{"formula": "clean a-InGaZnO4 slab", "case": "surface Zn atom (bonded to 4 O; 1.7 Å below the adsorbate-free surface's top heavy atom) beside reacted ZnEt2 (split into C2H5Zn (on O) and C2H5 (on In)), adsorbed at an areal density of 0.86/nm²", "xc": "PBEsol ΔSCF on r2SCAN+rVV10 geometries", "remark": "its lab check passed, but had no case like this; one small patch, and a learned potential made the glass; its calibration, in a metal, may not carry over; other products may be lower", "BE(Zn 2p3/2) relative to E_vac of the surface prior to adsorption (single-line experimental calibration) [eV]": 1027.40}
{"formula": "ZnO(0001) (wurtzite, hydroxylated, 5.6 bridging OH/nm²)", "case": "surface Zn atom (bonded to 4 O; 1.4 Å below the surface's top heavy atom; one of 6 alike)", "xc": "PBEsol ΔSCF on r2SCAN+rVV10 geometries", "remark": "the slab has an unscreened polarization field; its calibration, in a metal, may not carry over", "Zn 2p3/2 core-electron binding energy (CEBE) relative to vacuum after calibration to a single measured line [eV]": 1024.34}